Computed values

HSE06 run on Fr2RbMnO4 in #44 finished: magnitude of the largest Mn magnetic moment within atomic spheres = 1.58 μ_B
HSE06 run on Zn2FeTeO6 in #1 finished: magnitude of the largest Fe magnetic moment within atomic spheres = 3.43 μ_B
HSE06 run on BiZrIrO6 in #163 finished: magnitude of the largest Ir magnetic moment within atomic spheres = 0.91 μ_B, magnitude of the largest O magnetic moment within atomic spheres = 0.13 μ_B
HSE06 run on TlCaMnCl6 in #147 finished: magnitude of the largest Mn magnetic moment within atomic spheres = 4.39 μ_B
HSE06 run on NaCoCl4 in P-1 finished: magnitude of the largest Co magnetic moment within atomic spheres = 3.03 μ_B, magnitude of the largest Cl magnetic moment within atomic spheres = 0.20 μ_B
HSE06 run on FeAuF6 in #148 finished: magnitude of the largest Fe magnetic moment within atomic spheres = 4.07 μ_B, magnitude of the largest Au magnetic moment within atomic spheres = 1.06 μ_B
HSE06 run on WF5 in C2/c finished: magnitude of the largest W magnetic moment within atomic spheres = 0.42 μ_B
HSE06 run on Ba2Ca2Cu3HgO8 in #123 finished: magnitude of the largest Cu magnetic moment within atomic spheres = 0.65 μ_B
HSE06 run on Sr3Sn2MoO9 in #12 finished: magnitude of the largest Mo magnetic moment within atomic spheres = 1.06 μ_B
HSE06 run on CeSmO2Cl2 in P4mm (remark: 4f moments left out) finished: magnitude of the largest Ce magnetic moment within atomic spheres = 0.93 μ_B
HSE06 run on RbRa2Ni2F9 in R3m finished: magnitude of the largest Ni magnetic moment within atomic spheres = 1.74 μ_B
HSE06 run on Ca5MnO6 in #12 finished: magnitude of the largest Mn magnetic moment within atomic spheres = 4.37 μ_B
HSE06 run on Cs2PaCl2F4 in #12 finished: magnitude of the largest Pa magnetic moment within atomic spheres = 0.78 μ_B
HSE06 run on CuTa2O6 in #12 finished: magnitude of the largest Cu magnetic moment within atomic spheres = 0.77 μ_B
HSE06 run on KNaAgF6 in #5 finished: magnitude of the largest Ag magnetic moment within atomic spheres = 0.38 μ_B, magnitude of the largest F magnetic moment within atomic spheres = 0.24 μ_B
HSE06 run on YbOsF6 in #225 finished: magnitude of the largest Yb magnetic moment within atomic spheres = 0.97 μ_B, magnitude of the largest Os magnetic moment within atomic spheres = 0.55 μ_B